Q: What does PBEsol give for W_Ta in Ta2Co intermetallic (I4/mcm, No. 140) (1 out of 16)?
A: The density of states within about 0.4 eV of the Fermi level is 0.905 states/eV per atom.

Task: estimate the r2SCAN result for neutral V_Si (next to 2 Ir and 6 Ru) in ruthenium iridium silicide Ru7IrSi8 (Fmmm, No. 69) (32-atom host supercell) (remark: doubtful).
Answer: density of states within about 0.4 eV of the Fermi level 0.167 states/eV per atom

Q: What does r2SCAN give for Co_Pd (site 3 of 4) in Pt4Pd7Ni intermetallic (P-3m1, No. 164) (dopant: Co, 14.3%)?
A: The density of states within about 0.4 eV of the Fermi level is 1.306 states/eV per atom, the spin polarisation near the Fermi level is -30.40 %, the net spin moment of the cell is 5.824 μB and the largest spin moment on one atom is 2.120 μB.

Q: What does r²SCAN+rVV10 give for Mo substituting for Ti in CaTi2O4 (Cmcm) (1 in 12)?
A: The density of states within about 0.4 eV of the Fermi level is 0.284 states/eV per atom, the net spin moment of the cell is 0.013 μB and the largest spin moment on one atom is 1.045 μB.